Calculated properties

compound; system; functional; remark; trap energy E_T − E_V for the +1/0 transition, with respect to the In0.5Ga0.5As valence band [eV]; trap energy E_T − E_V for the +1/-1 transition, with respect to the In0.5Ga0.5As valence band [eV]; trap energy E_T − E_V for the 0/-1 transition, with respect to the In0.5Ga0.5As valence band [eV]
an O vacancy with added F near the interface of Al2O3 on cation-terminated In0.5Ga0.5As(001); 0.1 Å into the In0.5Ga0.5As from interface 1, the upper cation-terminated (001) face of In0.5Ga0.5As against Al2O3; r2SCAN; "one site in one model; one charge is only metastable; includes a wider rearrangement of the stack; the same calculation in HSE06 missed its lab check"; 1.05; 0.82; 0.60